[PBEsol] W segregant at the Σ11 (113)[1-10] STGB in fcc Cu, one solute atom per 0.85 nm² (remark: only its sign in r2SCAN was checked against measurements): Rice-Wang ΔW_sep per solute, most favorable free-surface site on either side of the fracture (< 0 embrittling) = -0.05 eV
[HSE06 on r2SCAN geometries] amorphous In-Zn-O with In:Zn = 1:3, Zn atom (bonded to 4 O at 1.94 to 2.02 Å) (the 2nd highest in coupling of 3 such), defect-free, quenched sample 4 (remark: such values missed their lab check; a learned potential made the glass): C_Q(⁶⁷Zn) = 16.6 MHz
[transition-state theory on r2SCAN+rVV10] otherwise H-covered Si(110), reaction Ge2H6(g) → GeH3* + GeH3* (dissociative adsorption) at two bonded surface atoms (bare Ge and bare Ge), 1.25 nm² cell (remark: this method missed its lab check on barriers): log10 of the rate constant in s⁻¹ from the adsorbed state at 800 °C = 9.1, log10 of the rate constant in s⁻¹ from the adsorbed state at 1000 °C = 9.6
[PBEsol] Pca2₁ Hf₀.₅Zr₀.₅O₂ with Y on 12.5% and Ta on 12.5% of the cation sites, stress-free, one quasi-random Hf12Zr12Y4Ta4O64 cell, uniform polarization reversal through the tetragonal structure (remark: the same calculation in r2SCAN+rVV10 missed its lab check; real films switch at far lower fields): intrinsic coercive field from the maximum slope of the switching path, forward = 11.1 MV/cm, ideal coercive field from the steepest point of the switching energy profile, backward = 12.1 MV/cm
[harmonic transition-state theory on RPBE//rev-vdW-DF2] the reaction H2* + Cl* → HCl* + H* on Si-terminated MnP-type RhSi(011) (axes b < a < c): lg(kf/s⁻¹) at 200 °C, site-normalised, unit coverages = -1.7, lg(kf/s⁻¹) at 300 °C, site-normalised, unit coverages = 0.3, lg(kf/s⁻¹) at 400 °C, site-normalised, unit coverages = 1.6, log10 of the reverse rate constant in s⁻¹ at 300 °C, per site at unit coverages = 9.9
[RPBE on rescaled rev-vdW-DF2 geometries] substitutional Cl on one Si site 4.4 Å below the Si-terminated (112) surface of tetragonal MoSi₂ (remark: the same calculation in rev-vdW-DF2 missed its lab check on pure metals): substitution energy ΔE_sub (Cl source: HCl gas minus 0.5 H₂, Si sink: solid Si) = 4.33 eV
[CCSD(T)//ωB97X-D3(BJ)] the gas-phase dissociative electron attachment e⁻ + ReO(OH) → ReO + OH⁻ (remark: not checked against measurements; some of this molecule's thresholds have a large triples correction; a ground state's spin is unsure; lacks the spin-orbit correction): thermochemical threshold at 0 K = 3.19 eV
[r2SCAN ΔSCF on r2SCAN+rVV10 geometries] hydroxylated α-Al₂O₃(0001) termination with 15.3 μ-OH/nm², C atom (in C4H10Al; bonded to 2 H, C and Al; one of 2 alike) of the adsorbed product of the step O-H* + AlEt3 → O-AlEt2* + C2H6, coverage 0.73 per nm² (remark: its lab check passed, but had no case like this; the product may have lower forms): EB(C 1s) (adsorbate-free surface E_vac = 0, calibrated to one experimental line) = 287.60 eV
[r2SCAN] amorphous mixed oxide of indium, gallium and zinc in the atomic proportions 2:1:2, In atom (bonded to 5 O and 1 H; to 6 O without the defect; 1.81 Å from the defect) at interstitial H (charge -1; as H on metal; nearest metals Zn at 1.7 Å, In at 1.8 Å, In at 2.4 Å, In at 3.1 Å and Zn at 3.6 Å) (remark: not checked against measurements; a learned potential made the glass; usually not the lowest form at this charge; without the cell's charged background, about 0.2 eV higher per unit of positive charge; with the core hole its sign may differ): initial-state contribution to the In 1s binding energy shift from the average over In atoms in the defect-free film = -0.14 eV, initial-state chemical shift of the In 1s XPS binding energy from the same atom's defect-free value = 0.25 eV
[r2SCAN with a full core hole] non-crystalline InGaZnO₄ formed by cooling at 270 kelvin per picosecond, O atom (of a hydroxyl; neighbours Zn at 1.97 Å (which has 5 O), In at 2.13 Å (6 O); H at 0.984 Å; 0.98 Å from the defect) at interstitial H (charge +1; as a hydroxyl; nearest metals Zn at 2.3 Å, In at 2.6 Å, Ga at 2.6 Å, Zn at 2.7 Å and In at 3.0 Å) (remark: such values missed their lab check; a learned potential made the glass): chemical shift of the O K absorption edge onset vs. the same atom with the defect absent = 1.37 eV, O K-edge XAS centroid shift vs. the same atom in the defect-free structure = 0.98 eV
[rev-vdW-DF2] bare Co(0001), ordered monolayer of the phosphonic acid C8H19O3P (R-PO(OH)2 → RPO3* + H2, R = octyl), 3.17 molecules per nm², 1 per cell (remark: this kind of calculation missed its lab check; such changes were mostly too negative): overlayer-induced change in work function ΔW = -1.14 eV
[B2GP-PLYP-D3(BJ)//ωB97X-D3(BJ)] gas-phase dissociative electron attachment e⁻ + ZnH(OtBu) → Zn(OtBu)⁻ + H (remark: not checked against measurements): thermochemical threshold at 0 K = 1.72 eV